Simulation summary

We ran transition-state theory on r2SCAN+rVV10 on the reaction C6H5S* + H* → PhSH at a full inhibitor layer of benzenethiol (bound by PhSH + OH* → C6H5S* + H2O; 2.7 per nm²) on amorphous Al₂O₃ film surface with an areal OH density of 7.2/nm² (1.11 nm² cell) (remark: this method missed its lab check on layers' densities and losses; one patch of a glass that a learned potential made; the reference surface relaxed to a lower form; the slab has a lower form) and found that its Arrhenius activation energy Ea,f of the forward step, T = 250 °C is 0.17 eV, its base-10 logarithm of the forward frequency factor in s⁻¹ at 250 °C is 13.1, its log10 of the forward rate constant in s⁻¹ at 250 °C is 11.5 and its log kb (base 10, backward reaction, s⁻¹) at 250 °C is 8.6.